formula & symmetry & system & functional & remark & result \\
\hline
monoclinic hafnia & No. 14 & nearest-neighbor F_O–La_Hf pair, charge -1, spin 1/2, on the O site with 3 Hf at a mean 2.08 Å, about C1 symmetry, nucleus: Hf with 6 O at 2.07 to 2.28 Å and 1 F at 2.12 Å, with the most spin & HSE06 & hardly checked against measurements for such a metal; this charge is never the stable one; the orbital term is left out, and may be large; the isotropic part lacks core polarization & ¹⁷⁷Hf Fermi contact hyperfine interaction -6.98 MHz; ¹⁷⁷Hf dipolar HFC A_dip (A∥ = A_iso + 2A_dip) 7.50 MHz \\
gaseous MnCp(CO)2(CNMe)⁻ & - & doublet, anion of: dicarbonyl(cyclopentadienyl)(methyl isocyanide)manganese & ωB97X-D3(BJ) & the ion is at best metastable & Hirshfeld charge on Mn -0.01 e; Hirshfeld (stockholder) charge of coordinated cyclopentadienyl -0.24 e; Hirshfeld fragment charge of each CO ligand -0.19 e; Hirshfeld charge on the methyl isocyanide ligand -0.37 e; net Hirshfeld spin population at the Mn site 0.39; Hirshfeld spin population of the cyclopentadienyl (Cp) group 0.06 \\
polar orthorhombic HfO2 (space group Pca2_1) with 3.12% of the cations replaced by Si and 3.12% by Ce & - & stress-free, one quasi-random Hf30SiCeO64 cell, single domain, axis 1 the long one and 3 along the polarization as counted from fluorite & HSE06 & not checked against measurements & elastic constant C11 292 GPa; elastic constant C22 370 GPa; elastic constant C33 395 GPa; elastic constant C23 121 GPa; elastic constant C13 79 GPa; elastic constant C12 96 GPa \\
boron arsenide (BAs) & No. 216 & in compression along [110], other stresses relaxed & r²SCAN & - & strain energy at 22% compressive strain 901.1 meV/atom \\
a free-standing (0001) film of 7 cation layers cut from α (corundum, R-3c) Al2O3 & - & indexed on a 4.8 × 4.8 × 13.0 Å cell, 2×2 cell, bare, doped with 1 La for Al per 78 Å² cell, dopants in the middle layers & PBEsol on r2SCAN+rVV10 geometries & not checked against measurements & solution energy (taking up hexagonal La2O3 and giving off corundum) 4.281 eV per La; absolute change on doping in the vacuum-level difference between the two faces 0.61 eV \\
a-In–Ga–Zn–O with cation ratio In:Ga:Zn = 1:3:2 & - & O atom (neighbours Ga at 1.84 Å (which has 4 O), Zn at 1.93 Å (4 O), In at 2.15 Å (5 O)), defect-free, quenched sample 6 & r2SCAN ΔSCF & not checked against measurements; a learned potential made the glass & O 1s core-level binding energy shift relative to the O average in the defect-free film -0.44 eV \\
bulk GaAs (F-43m) in which Zr substitutes for 6.25% of the Ga (N_Zr = 1.4×10²¹ cm⁻³) & - & periodic array of neutral dopants, at the undoped r2SCAN lattice, no spin-orbit coupling & TASK on r2SCAN geometries & not checked against measurements & proportion of the CBM wavefunction residing on Zr 0.2 %; minority-minus-majority spin splitting of the conduction band minimum (CBM) 0.026 eV \\
α-cristobalite SiO2(101) with a single-silanol density of 4.9 nm⁻² & - & band of the symmetric Si-O stretch of O bonded to two Si (mixed with the symmetric Si-O stretch of O bonded to C and Si; skeletal bend at Si bonded to four O; one mode per cell) at the reacting site after the step O-H* + Si(nPr)(OMe)3 → O-Si(OMe)3* + C3H8, 1.6 nm² cell & rev-vdW-DF2 & such values missed their lab check in r2SCAN+rVV10; the product may have lower forms & harmonic wavenumber 756 cm^-1 \\
reactant-side complex (gas-phase protolysis, Rh(NH2)F5 + NH3 → Rh(NH2)2F4 + HF) & - & doublet & PBE0-D3(BJ)//ωB97X-D3(BJ) & not checked against measurements; spin-contaminated & relative enthalpy ΔH at 298 K (isolated reactants taken as zero) -117.3 kJ mol⁻¹ \\
Ni2Al3 & No. 164 & I_i defect, I takes a site of Al and pushes that atom out, under 1 bar of I2, if no compound forms & RPBE on rescaled r2SCAN geometries & not checked against measurements; the lowest interstitial has a host atom off its site, which may take a high barrier to reach; in the undisturbed crystal it would dissolve less, bind to vacancies much more strongly and perhaps move faster & log₁₀ c_eq (dissolved I atoms per host atom, T = 100 °C) -63.8; log₁₀ c_eq (dissolved I atoms per host atom, T = 400 °C) -37.2; log₁₀ c_eq (dissolved I atoms per host atom, T = 800 °C) -24.8 \\
pristine Pt(111) & - & ordered monolayer of the sulfonic acid C18H38O3S (R-SO3H → RSO3* + ½ H2, R = octadecyl), 5 molecules per nm², 1 per cell & rev-vdW-DF2 & not checked against measurements; includes a rearrangement of the surface & reaction energy per molecule relative to the uncoated surface and gas-phase molecules (negative = favorable) -1.78 eV; monolayer formation energy per unit area from the uncoated surface and the gas (negative if favourable) -8.9 eV/nm² \\
GaAs (F-43m) with Ca on 3.12% of the Ga sites (6.9×10²⁰ cm⁻³) & - & periodic array of neutral dopants, at the undoped r2SCAN lattice, no spin-orbit coupling & HSE06 on r2SCAN geometries & this method missed its lab check & calculated bandgap shift of the undoped host with the same number of holes and a uniform compensating background -0.017 eV; optical gap widening in a charged cell of the undoped host with as many holes and a uniform negative background 0.424 eV; optical effective mass of the undoped host with the same number of holes in a jellium background 0.401 m₀; unscreened ħω_p (undoped host, same hole concentration in jellium) 1.54 eV \\
Ru(EtCp)2 adsorbed on bare Ge(100), with buckled dimers (p(2×2)) & - & coverage 0.78 per nm², intact & HSE06-D3//r2SCAN+rVV10 & the same calculation in r2SCAN+rVV10 missed its lab check; partly dissociated, with a bond stretched by over 18% & adsorption energy (negative if bound) -1.38 eV \\
gaseous WCl4(OH) & - & name: tetrachloro(hydroxo)tungsten & binary-encounter-Bethe (BEB) theory on G0W0 levels//ωB97X-D3(BJ) & not checked against measurements & electron-impact ionization rate constant (Maxwellian EEDF, T_e = 2 eV) 4.3e-16 m³/s; electron-impact ionization rate constant (Maxwellian EEDF, T_e = 3 eV) 3.9e-15 m³/s; electron-impact ionization rate constant (Maxwellian EEDF, T_e = 5 eV) 2.7e-14 m³/s; electron-impact ionization rate constant (Maxwellian EEDF, T_e = 10 eV) 1.4e-13 m³/s \\
gaseous Ir(OH)3 & - & name: trihydroxoiridium & binary-encounter-Bethe (BEB) theory on G0W0 levels//ωB97X-D3(BJ) & not checked against measurements & peak total electron-impact ionisation cross-section 13.0 Å²; peak position of the electron-impact ionization cross section 83 eV \\
initially bare cubic TaN(100), then modified (added Cl: 5.2 per nm²) & - & recoil ejection of Cl from the surface, kick along the outward normal to the Cl atom, which has 1 Cl-Ta bond to the surface and is outermost, 0.77 nm² cell at 0 K, one trajectory after a recoil of 4.47 eV & r2SCAN molecular dynamics & - & peak restoring force on Cl 2.48 eV/Å; vertical rise Δz of Cl at maximum force 0.59 Å; emission angle with respect to the normal at the moment the chlorine escapes the surface 4 degrees; lateral KE of the ejected Cl as it comes clear 0.00 eV; slab kinetic energy as the Cl atom clears the surface 0.17 eV; maximum slab-atom displacement d_max as the Cl clears the surface 0.11 Å \\
boron nitride (BN) & No. 216 & nearest-neighbor C_B–H_i pair, charge +1, spin 1/2, about C3v symmetry, nucleus: B with 4 N at 1.53 to 1.57 Å, 2.3 Å from the atom with the most spin, mean of 3 alike & r2SCAN on HSE06 geometries & - & ¹¹B quadrupolar coupling constant C_Q 0.63 MHz; local spin population from Voronoi analysis 0.020 electrons \\
magnesium oxide (MgO) & No. 225 & nearest-neighbor N_O–V_Mg pair, charge -1, spin 1, about C2v symmetry, nucleus: Mg with 5 O at 2.01 to 2.09 Å and 1 N at 2.24 Å, 2.24 Å from the atom with the most spin & HSE06 & the isotropic part lacks core polarization & smallest-magnitude principal value of the ²⁵Mg hyperfine tensor 0.45 MHz; principal value of A(²⁵Mg) with the second-largest magnitude 0.47 MHz; ²⁵Mg principal hyperfine coupling constant of largest magnitude -2.29 MHz \\
solid Bi(iPr)3 & - & molecular crystal, space group Pc, 2 formula units per primitive cell & r2SCAN-D4//rev-vdW-DF2 & the same calculation in rev-vdW-DF2 missed its lab check on differences between like compounds; melting and decomposition are ignored; this method overstates metal-organics' vapor pressures, on average over tenfold; the crystal's vibrations may need more k-points & log10 vapour pressure (Pa) at -25 °C 0.9; log10 vapour pressure (Pa) at 25 °C 3.4; log10 vapour pressure (Pa) at 75 °C 5.3; T_sub(P_vap = 1 Torr) 270 K \\
amorphous phase of WO3 & - & reaction W-O + HBr → W-Br + H-O of one molecule with one W-O bond, at one 1.91 Å bond picked as typical, with the attacked W bonded to 5 O, and the leaving O to 2 W at an angle of 108° to the bond & rev-vdW-DF2 on r2SCAN+rVV10 geometries & not checked against measurements; a learned potential made the glass; its cells are open ones, with large voids; the search is unsure in glasses with a metal & energy of the molecular precursor state relative to the gas-phase molecule plus the empty glass -0.55 eV \\
α-tellurium dioxide & - & Re_Te defect & DD-RSH-CAM & this charge state isn't settled & nearest-neighbour Re–O distance, charge state +3 1.67 Å; displacement of Re from the lattice site in charge state +3 0.10 Å; nearest-neighbour Re–O distance, charge state +2 1.66 Å; displacement of Re from the lattice site in charge state +2 0.43 Å; nearest-neighbour Re–O distance, charge state +1 1.73 Å; displacement of Re from the lattice site in charge state +1 0.36 Å \\
layered hexagonal phase of GaN containing zinc at 16.7% and germanium at 16.7% of the cation sites, constrained to stay flat & - & stress-free, one quasi-random Ga32Zn8Ge8N48 cell & HSE06 on r2SCAN+rVV10 geometries & not checked against measurements & ΔE_v relative to wurtzite (anion alignment) 0.05 eV; CBM offset from the wurtzite phase with alignment at the anions -0.09 eV \\
transition state for the gas-phase ligand-exchange reaction SiCl(CH2CH3)2(CH3) + Zn(C2H5)2 → SiCl(CH2CH3)3 + Zn(C2H5)(CH3) & - & singlet path & ωB97X-D3(BJ) & - & unsigned imaginary frequency ν_i 110 cm^-1; internuclear distance R(Si–Zn) of the additional bond between the two reactant fragments 2.61 Å; Si-Zn MBO (additional reactant–reactant bond) 0.18; sum of Hirshfeld charges on the atoms of the first reactant -0.21 e \\
wurtzite-type Zn0.67Mg0.33O(0001) capacitor with C-terminated TiC(111) electrodes at zero bias & - & 8 cation planes thick, ordered alloy with zigzag chains of the rarer cation, rock-salt TiC strained to fit the film, single domain, at the interface that the polarization points away from & r2SCAN+rVV10 & not checked against measurements; the electrode is strained by up to 6.1%; an electrode reconstructed; an interface reacted; the film reconstructed here & number of contacts per unit area between film O and electrode Ti atoms 11.0 per nm²; closest O(film)···Ti(electrode) contact 1.85 Å; average O(film)–Ti(electrode) bond length 1.96 Å; number of contacts per unit area between film Zn and electrode C atoms 7.3 per nm²; closest Zn(film)···C(electrode) contact 2.06 Å; average Zn(film)–C(electrode) bond length 2.12 Å \\